Computed values

According to HSE06 with spin–orbit coupling, p-type carriers in Mg$_2$N$_6$Ta$_2$Ti in C2/m has a Seebeck coefficient at 600 K and a carrier concentration of 1e+18 cm⁻³ of 611 uV/K, a Seebeck coefficient at 600 K and a carrier concentration of 1e+19 cm⁻³ of 415 uV/K, a Seebeck coefficient at 600 K and a carrier concentration of 1e+20 cm⁻³ of 238 uV/K and a Seebeck coefficient at 600 K and a carrier concentration of 1e+21 cm⁻³ of 116 uV/K. At the r2SCAN and r2SCAN+rVV10 level, As$_2$Ca$_4$Se in Fd$\bar{3}$m shows a total (electronic + ionic) dielectric constant of 9.0. According to r2SCAN+rVV10, Sr5TeSe4 in I4/m has an rms vibrational amplitude of strontium in the c direction at 298 K of 0.101 angstrom, an rms vibrational amplitude of strontium in a direction perpendicular to c at 298 K of 0.101 angstrom, an rms vibrational amplitude of tellurium in the c direction at 298 K of 0.091 angstrom, an rms vibrational amplitude of tellurium in a direction perpendicular to c at 298 K of 0.099 angstrom, an rms vibrational amplitude of selenium in the c direction at 298 K of 0.101 angstrom and an rms vibrational amplitude of selenium in a direction perpendicular to c at 298 K of 0.098 angstrom. According to r2SCAN, Au2O3 in Fdd2 has a Froehlich coupling parameter of the electron polaron of 0.240, a polaron binding energy E$_{pol}$ (electron) of 16 meV, an electron polaron effective mass of 1.0 m0, a Fröhlich coupling constant α for holes of 0.364, a polaron binding energy for holes of 24 meV and a polaronic hole mass of 2.4 m0. At the r2SCAN level, Cl$_3$La$_3$O$_6$W in P6$_3$/m shows a first moment of the normalized lanthanum partial phonon density of states of 126 1/cm, a first moment of the normalized tungsten partial phonon density of states of 200 1/cm, a first moment of the normalized oxygen partial phonon density of states of 439 1/cm and a first moment of the normalized chlorine partial phonon density of states of 177 1/cm. At the r2SCAN level, rubidium hexafluorozirconate in P$\bar{3}$m1 shows a maximum phonon frequency of 582 1/cm, a zone-center wavenumber ν$_{LO}$ of the highest longitudinal mode of 582 1/cm, an average phonon frequency ⟨ω⟩ of 211 1/cm, a Debye temperature Θ$_D$ based on the mean phonon frequency ⟨ω⟩ of 406 K, a largest phonon band gap of 209 1/cm and a vibrational zero-point energy of 39.3 meV per atom. According to r2SCAN+U, Fe$_3$O$_{10}$P$_2$ in P2$_1$/c (at T = 600 K) has an ω at 50% κ$_{ph}$ accumulation (100 nm grains) of 69 1/cm and an ω at 90% κ$_{ph}$ accumulation (100 nm grains) of 339 1/cm. According to r2SCAN with spin–orbit coupling, p-type carriers in CaO$_7$Si$_2$Ti in C2 has a (S²σ/τ)_max at room temperature of 9.7 ×10¹⁰ W/(m K² s), a (S²σ/τ)_max at T = 600 K of 18 ×10¹⁰ W/(m K² s) and a (S²σ/τ)_max at T = 900 K of 20 ×10¹⁰ W/(m K² s).